Computed values

formula	space group	functional	shear modulus [GPa]	Young's modulus (Y) [GPa]
monoclinic Cu16Ge8Hg7MnS32	Cm	r²SCAN	29	78
CaNi4B	P6/mmm	GGA-PBEsol	69	181
L12 Tl3Y	-	r²SCAN	18	50
orthorhombic CaCu4Ge4HfY	Imm2	r²SCAN	71	175